{"formula": "RaFeRuO6", "sg": "P312", "xc": "r2SCAN+U", "Fe-site μ_spin magnitude (incl. SOC) [μB]": 2.57, "Ru-site μ_spin magnitude (incl. SOC) [μB]": 1.46}
{"formula": "orthorhombic HO₃Te", "sg": "Pna2₁, No. 33", "xc": "r2SCAN+rVV10 shifted to the HSE06 gap", "zero-frequency electronic refractive index": 1.97, "clamped-ion dielectric permittivity ε(∞)": 3.87, "refractive index n (λ = 589 nm)": 2.02, "static electronic birefringence": 0.098, "589 nm birefringence": 0.111, "Abbe number Vd": 26}
{"formula": "trigonal LiO₆Rb₃Se₂", "sg": "P3̄m1, No. 164", "xc": "r2SCAN meta-GGA", "average Rb Bader charge [e]": 0.86, "average Li Bader charge [e]": 0.94, "average Se Bader charge [e]": 1.90, "average O Bader charge [e]": -1.22}
{"formula": "tetragonal MnNb₂Ta", "sg": "I4/mmm, No. 139", "xc": "r2SCAN meta-GGA", "Ta 5d partial density of states at the Fermi level per eV per Ta atom": 0.49, "Nb 4d partial density of states at the Fermi level per eV per Nb atom": 0.61, "Mn 3d partial density of states at the Fermi level per eV per Mn atom": 0.52}